{"compound": "tetragonal CaCo2Pt10Sn3(114) slab", "space_group": "P4/mmm, No. 123", "method": "r2SCAN", "remark": "on (114), O next to Ca and Pt, H to Pt", "energy of dissociatively adsorbed H2O with adjacent fragments, using the r²SCAN functional [eV]": -1.17}
{"compound": "rock salt niobium monocarbide(100) slab", "method": "r2SCAN", "remark": "on (100), O next to Nb, H to C", "energy of dissociatively adsorbed H2O with adjacent fragments, using the r²SCAN functional [eV]": -0.35}